Computed values

* elementary step CH2C* + * → CH2* + C* on Ru(10-15): r2SCAN+rVV10//rev-vdW-DF2 (remark: not checked against measurements) ΔE_rxn (species adsorbed separately) 0.16 eV
* surface decomposition of Mo(NO)* to Mo* + NO* over Mo(321): r2SCAN+rVV10//rev-vdW-DF2 (remark: this method puts whole depositions too far uphill; a ligand is bound by another atom than usual) ΔE_rxn (species adsorbed separately) 0.23 eV